Calculated properties

TaSbO5 (I4mm) by GGA-PBE (remark: doubtful) -> direction-averaged hole mass mh (harmonic mean) 1.544 m_e